Simulation summary

Crystal	Space group	Theory	Plasma frequency [eV]	Rms Fermi velocity [×10⁵ m/s]	Resistivity times mean free path [×10⁻¹⁶ Ω m²]	Lowest plasma frequency [eV]	Highest plasma frequency [eV]	Resistivity times mean free path along best axis [×10⁻¹⁶ Ω m²]
NbMoSi	Pnma	r²SCAN	3.80	3.52	13.0	3.27	4.48	9.60